{"formula": "MnAg3Se4", "sg": "I-42m", "case": "Re_Mn center, 1 out of 4", "xc": "HSE03", "total spin moment per cell [μB]": 8.072, "largest atomic spin magnetic moment [μB]": 4.035}
{"formula": "double perovskite Ba2YSbO6", "case": "Er_Y center, 1 out of 4", "xc": "r2SCAN meta-GGA", "total spin moment per cell [μB]": 3, "largest atomic spin magnetic moment [μB]": 2.885}
{"formula": "Co2CuAl2", "sg": "R-3m", "case": "Ga_Co center, 1 out of 14", "xc": "SOGGA", "remark": "doubtful", "total spin moment per cell [μB]": 14.12}
{"formula": "Hf2ZrTiS8", "sg": "P3m1", "case": "neutral S vacancy (site 1 of 8), 36-atom cell", "xc": "r²SCAN+rVV10", "remark": "doubtful: the moment doesn't fit the electron count, so bands are partly filled on this k-mesh", "total spin moment per cell [μB]": 1.544, "largest atomic spin magnetic moment [μB]": 0.279}
{"formula": "CdZn5S2Se4", "sg": "P1", "case": "Ag_Zn center (site 5 of 5), 1 out of 10", "xc": "DFT (PBEsol)", "remark": "doubtful", "total spin moment per cell [μB]": 0.050, "largest atomic spin magnetic moment [μB]": 0.009}
{"formula": "Ca2LaTaO6", "sg": "R-3", "case": "neutral La_Ca center, supercell of 30 atoms", "xc": "r2SCAN meta-GGA", "total spin moment per cell [μB]": 1, "largest atomic spin magnetic moment [μB]": 0.372}
{"formula": "PbCd3Se4", "sg": "Pm", "case": "As_Se center (site 1 of 4), As doping level: 6.25%", "xc": "DFT-LDA", "remark": "doubtful", "total spin moment per cell [μB]": 0.082, "largest atomic spin magnetic moment [μB]": 0.014}
{"formula": "InGa3TeSe3", "sg": "P3m1", "case": "Bi_Te center, 1 out of 4", "xc": "rVV10", "remark": "doubtful: the moment doesn't fit the electron count, so bands are partly filled on this k-mesh", "total spin moment per cell [μB]": 0.550, "largest atomic spin magnetic moment [μB]": 0.096}
{"formula": "V3S5", "sg": "P1", "case": "neutral S vacancy (site 1 of 10), 32-atom cell", "xc": "r2SCAN meta-GGA", "remark": "doubtful", "total spin moment per cell [μB]": 9.975, "largest atomic spin magnetic moment [μB]": 2.081}
{"formula": "Rb2ZrCl4Br2", "sg": "I4/m", "case": "Ta_Zr center, 1 out of 4", "xc": "DFT (PBEsol)", "total spin moment per cell [μB]": 1, "largest atomic spin magnetic moment [μB]": 0.648}
{"formula": "CdGa4O7", "sg": "C2/c", "case": "Ni_Ga center (site 2 of 2), 1 out of 8", "xc": "r²SCAN+rVV10", "total spin moment per cell [μB]": 3, "largest atomic spin magnetic moment [μB]": 1.959}
{"formula": "SrSi2-type BaSi2", "case": "Zr_Ba center, 1 out of 8", "xc": "DFT-LDA", "total spin moment per cell [μB]": 0.002, "largest atomic spin magnetic moment [μB]": 0.001}
{"formula": "ZnTa2O6", "sg": "P42/mnm", "case": "Ni_Zn center, 1 out of 4", "xc": "PBEsol+SOC", "total spin moment per cell [μB]": 1.999, "largest atomic spin magnetic moment [μB]": 1.549, "maximum on-site orbital magnetic moment (absolute value) [μB]": 0.156}
{"formula": "Ga6AlN7", "sg": "R3m", "case": "Si substituting for N (site 1 of 7), 4.76% Si", "xc": "SCAN", "remark": "doubtful: the moment doesn't fit the electron count, so bands are partly filled on this k-mesh", "total spin moment per cell [μB]": 0.750, "largest atomic spin magnetic moment [μB]": 0.143}
{"formula": "ZnMoO4", "sg": "P2/c", "case": "Ge_Mo center, 1 out of 4", "xc": "r2SCAN meta-GGA", "total spin moment per cell [μB]": 2, "largest atomic spin magnetic moment [μB]": 0.750}
{"formula": "L11 PtCu", "sg": "R-3m", "case": "Cr_Cu center, 1 out of 16", "xc": "HSE06 hybrid DFT", "remark": "doubtful", "total spin moment per cell [μB]": 3.799}
{"formula": "Ga2Se2Te", "sg": "I41md", "case": "As_Te center, 1 out of 6", "xc": "r²SCAN+D4", "total spin moment per cell [μB]": 1, "largest atomic spin magnetic moment [μB]": 0.445}
{"formula": "BaZnP2O7", "sg": "P-1", "case": "Lu_Ba center, 1 out of 4", "xc": "BLYP+D3", "total spin moment per cell [μB]": 1, "largest atomic spin magnetic moment [μB]": 0.289}
{"formula": "In6PAs5", "sg": "R3", "case": "neutral As-on-In antisite (site 4 of 4), 48-atom cell", "xc": "r²SCAN+D4", "total spin moment per cell [μB]": 0.000, "largest atomic spin magnetic moment [μB]": 0.000}
{"formula": "cubic SrTiO3", "case": "Ir_Sr center, 1 out of 8", "xc": "N12", "remark": "doubtful: the cell's symmetry or starting geometry may have kept it from a lower structure", "total spin moment per cell [μB]": 3, "largest atomic spin magnetic moment [μB]": 2.275}
{"formula": "NaCrSe2", "sg": "R3m", "case": "S_Se center (site 2 of 2), 1 out of 14", "xc": "TASK", "total spin moment per cell [μB]": 21, "largest atomic spin magnetic moment [μB]": 3.493}
{"formula": "ScIn4GaN6", "sg": "Cm", "case": "C_N center (site 5 of 6), 1 out of 18", "xc": "DFT-LDA", "total spin moment per cell [μB]": 1, "largest atomic spin magnetic moment [μB]": 0.330}
{"formula": "tetragonal SrRuO3", "sg": "I4/mcm", "case": "Hf_Sr center, 1 out of 8", "xc": "HSE12s", "total spin moment per cell [μB]": 14, "largest atomic spin magnetic moment [μB]": 1.193}
{"formula": "Zr3S4Se2", "sg": "P-3m1", "case": "neutral V_S center (site 1 of 2), supercell of 36 atoms", "xc": "DFT-LDA", "remark": "doubtful: the moment doesn't fit the electron count, so bands are partly filled on this k-mesh", "total spin moment per cell [μB]": 1.517, "largest atomic spin magnetic moment [μB]": 0.420}